HgCdSTe in R3m, no. 160
functional: DFT (PBEsol)
GH: 14.12 GPa
polycrystalline Young's modulus (Hill): 38.59 GPa
C11: 71.10 GPa
C12: 37.47 GPa
C13: 34.30 GPa
C33: 80.22 GPa

CdZn4SeTe4 in Imm2
functional: Stillinger-Weber (force field)
GH: 22.71 GPa
polycrystalline Young's modulus (Hill): 59.80 GPa
νH: 0.317
longitudinal wave velocity of the polycrystalline aggregate: 3.863 km s⁻¹
transverse elastic wave velocity in the polycrystal: 2.002 km s⁻¹
Debye temperature from elastic constants: 219.1 K

In₄Al₂PAs₅ in P3m1, no. 156
functional: PET-OMat-S+D3(BJ) (machine-learned potential)
GH: 28.83 GPa
polycrystalline Young's modulus (Hill): 74.72 GPa
C11: 100.9 GPa
C12: 45.71 GPa
C13: 33.34 GPa
C33: 122.6 GPa

Ga2Si2Se7 in C2/m
functional: DFT (PBEsol)
GH: 16.29 GPa
polycrystalline Young's modulus (Hill): 43.35 GPa
νH: 0.331
longitudinal wave velocity of the polycrystalline aggregate: 3.768 km s⁻¹
transverse elastic wave velocity in the polycrystal: 1.895 km s⁻¹
Debye temperature from elastic constants: 216.6 K

Hf₂GaAl₃ in R3̄m, no. 166
functional: DFT (PBEsol)
GH: 96.24 GPa
polycrystalline Young's modulus (Hill): 229.8 GPa
C11: 251.5 GPa
C12: 60.25 GPa
C13: 63.11 GPa
C33: 250.6 GPa

Ti₂Al₃InN₆ in P1, no. 1
functional: PET-OMAD-S (machine-learned potential)
GH: 71.88 GPa
polycrystalline Young's modulus (Hill): 190.0 GPa
νH: 0.322
longitudinal wave velocity of the polycrystalline aggregate: 7.874 km s⁻¹
transverse elastic wave velocity in the polycrystal: 4.037 km s⁻¹
Debye temperature from elastic constants: 591.6 K

SrCuMnGe₂ in C2, no. 5
functional: PET-OMat-S (machine-learned potential)
remark: not the ground state
GH: 37.33 GPa
polycrystalline Young's modulus (Hill): 91.85 GPa
highest zone-center phonon frequency of the computed cell: 232.0 cm-1
total energy with respect to the I4̄m2-ordered phase: 21.18 meV/atom
νH: 0.230
longitudinal wave velocity of the polycrystalline aggregate: 4.206 km s⁻¹

CdHg₃MgSe₅ in C222₁, no. 20
functional: MACE-MPA-0 (machine-learned potential)
GH: 13.51 GPa
polycrystalline Young's modulus (Hill): 36.32 GPa
highest zone-center phonon frequency of the computed cell: 256.2 cm-1
total energy with respect to the Imm2-ordered phase: 1.486 meV/atom
νH: 0.344
longitudinal wave velocity of the polycrystalline aggregate: 3.018 km s⁻¹

W2MoSi5C8 in R3m
functional: PET-OMAD-S (machine-learned potential)
GH: 90.82 GPa
polycrystalline Young's modulus (Hill): 239.4 GPa
C11: 355.8 GPa
C12: 135.9 GPa
C13: 136.9 GPa
C33: 455.5 GPa

Na₃ScCl₆ in R3̄, no. 148
functional: PET-OMAD-S+D3(BJ) (machine-learned potential)
GH: 11.32 GPa
polycrystalline Young's modulus (Hill): 29.76 GPa
C11: 38.90 GPa
C12: 18.43 GPa
C13: 21.44 GPa
C33: 41.17 GPa

CaAl2P2 in R-3m
functional: PET-OMAD-S (machine-learned potential)
GH: 44.72 GPa
polycrystalline Young's modulus (Hill): 110.0 GPa
C11: 142.9 GPa
C12: 32.42 GPa
C13: 35.62 GPa
C33: 119.2 GPa

WRu₈ in I4/mmm, no. 139
functional: GFN1-xTB (tight binding)
GH: 143.1 GPa
polycrystalline Young's modulus (Hill): 352.6 GPa
C11: 450.1 GPa
C12: 59.08 GPa
C13: 152.8 GPa
C33: 345.0 GPa

Na₆PO₅Br in F4̄3m, no. 216
functional: SG4
GH: 15.60 GPa
polycrystalline Young's modulus (Hill): 41.43 GPa
C11: 59.35 GPa
C12: 30.66 GPa
C44: 16.49 GPa

CsBi₂ in Fd3̄m, no. 227, on the lattice of RbBi2
functional: MACE-MPA-0 (machine-learned potential)
GH: 12.71 GPa
polycrystalline Young's modulus (Hill): 34.14 GPa
C11: 56.59 GPa
C12: 26.09 GPa
C44: 11.25 GPa
νH: 0.343

Ba₄SrCdN₂Bi₂ in Cmmm, no. 65
functional: DFT (r2SCAN)
GH: 30.53 GPa
polycrystalline Young's modulus (Hill): 74.02 GPa
νH: 0.212
longitudinal wave velocity of the polycrystalline aggregate: 3.609 km s⁻¹
transverse elastic wave velocity in the polycrystal: 2.182 km s⁻¹

B₂PSb in I4̄2d, no. 122
functional: DFT (PBEsol)
GH: 118.5 GPa
polycrystalline Young's modulus (Hill): 275.2 GPa
C11: 261.6 GPa
C12: 69.02 GPa
C13: 76.33 GPa